First-principles data

monoclinic gallium oxide, carbon-on-oxygen substitution neighboring a lithium-on-gallium substitution, charge +2, on the O site with 3 Ga at 1.84 to 1.94 Å, the O site with 4 Ga at 1.87 to 2.07 Å and the Ga site with 6 O at 1.94 to 2.08 Å, atom: Li with 4 O at 1.81 to 2.25 Å and 1 C at 2.39 Å, part of the defect by HSE06 ΔSCF on r2SCAN geometries (remark: such values missed their lab check, which had only other elements) -> core-level Li 1s binding-energy shift (relative to Li on Ga's site at charge -2) 2.12 eV